{"formula": "WNbCN", "sg": "Pmma", "case": "-1.5% equibiaxial strain in (001)", "xc": "PET-OMAD-S (machine-learned potential)", "strain energy per atom [meV per atom]": 8.937, "mean in-plane stress σ∥ (positive = tensile) [GPa]": -9.348}
{"formula": "ordered Si0.5Ge0.5", "sg": "Pmma", "case": "+1% equibiaxial strain in (001)", "xc": "Tersoff (force field)", "strain energy per atom [meV per atom]": 1.973, "mean in-plane stress σ∥ (positive = tensile) [GPa]": 1.472}
{"formula": "Zr2InC MAX phase", "sg": "P63/mmc", "case": "-3% biaxial strain in the (0001) plane", "xc": "MACE-MPA-0 (machine-learned potential)", "strain energy per atom [meV per atom]": 29.37, "mean in-plane stress σ∥ (positive = tensile) [GPa]": -8.781}
{"formula": "ordered Hf0.25Zr0.5Ti0.25O2", "sg": "C222", "case": "-3% [100] uniaxial strain, lateral dimensions fixed", "xc": "r²SCAN", "strain energy per atom [meV per atom]": 11.50, "uniaxial stress (tension positive) [GPa]": -8.851}
{"formula": "ordered PbZr0.5Hf0.5O3", "sg": "R3m", "case": "[0001] axis strained uniaxially by +1.6%", "xc": "GGA-PBE", "strain energy per atom [meV per atom]": 1.556, "uniaxial stress (tension positive) [GPa]": 2.326}
{"formula": "WS2", "sg": "P63/mmc", "case": "+1.6% equibiaxial strain in (0001)", "xc": "PET-OMAD-S+D3(BJ) (machine-learned potential)", "strain energy per atom [meV per atom]": 8.307, "mean in-plane stress σ∥ (positive = tensile) [GPa]": 4.892}
{"formula": "Ti3C2Ge", "sg": "P63/mmc", "case": "-0.75% biaxial strain in the (0001) plane", "xc": "MACE-MPA-0 (machine-learned potential)", "strain energy per atom [meV per atom]": 1.942, "mean in-plane stress σ∥ (positive = tensile) [GPa]": -3.409}
{"formula": "tetradymite-type Sb2SeTe2", "sg": "R-3m", "case": "+1.6% biaxial strain in the (0001) plane, other dimensions held", "xc": "r2SCAN+D3(BJ)", "strain energy per atom [meV per atom]": 4.768, "mean in-plane stress σ∥ (positive = tensile) [GPa]": 1.565}
{"formula": "ordered NiSi0.125Ge0.875", "sg": "Pm", "case": "+2.4% equibiaxial strain in (001)", "xc": "GGA-PBEsol", "strain energy per atom [meV per atom]": 10.65, "mean in-plane stress σ∥ (positive = tensile) [GPa]": 5.159}
{"formula": "Al2PSb", "sg": "R3m", "case": "-1.6% biaxial strain in the (0001) plane", "xc": "GGA-PBE", "strain energy per atom [meV per atom]": 5.658, "mean in-plane stress σ∥ (positive = tensile) [GPa]": -2.289}
{"formula": "ZnSiO3", "sg": "C2/m", "case": "+3% [010] uniaxial strain, lateral dimensions fixed", "xc": "GGA-PBE", "strain energy per atom [meV per atom]": 8.453, "uniaxial stress (tension positive) [GPa]": 8.863}
{"formula": "SnPbGe2", "sg": "P-4m2", "case": "-3% uniaxial strain along [001]", "xc": "LDA", "remark": "doubtful: it includes the strain energy of another functional's geometry", "strain energy per atom [meV per atom]": 1.993}
{"formula": "FeAl2O4", "sg": "Fd-3m", "case": "+2.25% biaxial strain in the (001) plane", "xc": "PET-OMat-S (machine-learned potential)", "strain energy per atom [meV per atom]": 5.429, "mean in-plane stress σ∥ (positive = tensile) [GPa]": 3.701}
{"formula": "Ga3In4As7", "sg": "R3m", "case": "-3% equibiaxial strain in (0001)", "xc": "GGA-PBEsol", "strain energy per atom [meV per atom]": 18.87, "mean in-plane stress σ∥ (positive = tensile) [GPa]": -4.099}
{"formula": "YCs2AsSe", "sg": "P-6m2", "case": "[11-20] axis strained uniaxially by +2.4%", "xc": "GGA-PBE", "strain energy per atom [meV per atom]": 0.130, "uniaxial stress (tension positive) [GPa]": 0.063}
{"formula": "Ti2Sc2O7", "sg": "C2/m", "case": "+1.5% equibiaxial strain in (010)", "xc": "r²SCAN", "strain energy per atom [meV per atom]": 3.822, "mean in-plane stress σ∥ (positive = tensile) [GPa]": 3.306}
{"formula": "AlGaO3", "sg": "R32", "case": "-2.4% equibiaxial strain in (10-10)", "xc": "r²SCAN", "strain energy per atom [meV per atom]": 15.67, "mean in-plane stress σ∥ (positive = tensile) [GPa]": -11.78}
{"formula": "ordered Sc0.75Al0.25N", "sg": "P4/mmm", "case": "[110] axis strained uniaxially by +2.4%", "xc": "GGA-PBEsol", "strain energy per atom [meV per atom]": 6.129, "uniaxial stress (tension positive) [GPa]": 7.640}
{"formula": "AlYO3", "sg": "Imma", "case": "-2.25% [100] uniaxial strain, lateral dimensions fixed", "xc": "r²SCAN", "strain energy per atom [meV per atom]": 7.167, "uniaxial stress (tension positive) [GPa]": -9.851}
{"formula": "Al2InN3", "sg": "Cmc21", "case": "[001] axis strained uniaxially by -1.5%", "xc": "GGA-PBEsol", "strain energy per atom [meV per atom]": 1.898, "uniaxial stress (tension positive) [GPa]": -3.317}
{"formula": "Al2GaN3", "sg": "Cm", "case": "-3.6% [100] uniaxial strain, lateral dimensions fixed", "xc": "SevenNet-l3i5 (machine-learned potential)", "strain energy per atom [meV per atom]": 15.26, "uniaxial stress (tension positive) [GPa]": -12.61}
{"formula": "ordered Ga0.5Al0.5P0.5Sb0.5", "sg": "R3m", "case": "+3% equibiaxial strain in (10-10)", "xc": "PET-OMat-S (machine-learned potential)", "strain energy per atom [meV per atom]": 15.87, "mean in-plane stress σ∥ (positive = tensile) [GPa]": 3.278}
{"formula": "3C-SiC", "sg": "F-43m", "case": "+3% biaxial strain in the (111) plane, other dimensions held", "xc": "EDIP (force field)", "strain energy per atom [meV per atom]": 32.47, "mean in-plane stress σ∥ (positive = tensile) [GPa]": 16.12}
{"formula": "SrZrN2", "sg": "R-3m", "case": "-2.4% biaxial strain in the (0001) plane, other dimensions held", "xc": "GGA-PBE", "strain energy per atom [meV per atom]": 21.64, "mean in-plane stress σ∥ (positive = tensile) [GPa]": -10.20}
{"formula": "NbVCN", "sg": "P3m1", "case": "-1.5% equibiaxial strain in (11-20)", "xc": "PET-OMat-S (machine-learned potential)", "strain energy per atom [meV per atom]": 8.065, "mean in-plane stress σ∥ (positive = tensile) [GPa]": -8.873}
{"formula": "Ga2InP3", "sg": "P3m1", "case": "-0.75% biaxial strain in the (0001) plane", "xc": "PET-OMAD-S (machine-learned potential)", "strain energy per atom [meV per atom]": 1.200, "mean in-plane stress σ∥ (positive = tensile) [GPa]": -1.170}
{"formula": "InMo3Te3", "sg": "P63/m", "case": "[11-20] axis strained uniaxially by +2%", "xc": "GGA-PBE", "strain energy per atom [meV per atom]": 0.879, "uniaxial stress (tension positive) [GPa]": 0.503}
{"formula": "ordered Hf0.75Zr0.25N", "sg": "Cmmm", "case": "+1.5% [001] uniaxial strain, lateral dimensions fixed", "xc": "PET-OMat-S (machine-learned potential)", "strain energy per atom [meV per atom]": 3.361, "uniaxial stress (tension positive) [GPa]": 5.985}
{"formula": "ordered Si0.625Ge0.375", "sg": "P-43m", "case": "+1.2% equibiaxial strain in (111)", "xc": "Tersoff (force field)", "strain energy per atom [meV per atom]": 3.768, "mean in-plane stress σ∥ (positive = tensile) [GPa]": 2.360}
{"formula": "PbFe2BaO6", "sg": "P4/mmm", "case": "(001) biaxial strain, ε∥ = -2.4%, ε⊥ = 0", "xc": "MACE-MPA-0 (machine-learned potential)", "strain energy per atom [meV per atom]": 16.23, "mean in-plane stress σ∥ (positive = tensile) [GPa]": -9.074}
{"formula": "ordered Ba0.5Sr0.5ZrO3", "sg": "Fm-3m", "case": "+1.6% equibiaxial strain in (111)", "xc": "rigid-ion Morse (force field)", "strain energy per atom [meV per atom]": 6.727, "mean in-plane stress σ∥ (positive = tensile) [GPa]": 4.553}
{"formula": "theta-Al2O3", "case": "+1% equibiaxial strain in (001)", "xc": "GGA-PBE", "strain energy per atom [meV per atom]": 2.344, "mean in-plane stress σ∥ (positive = tensile) [GPa]": 3.876}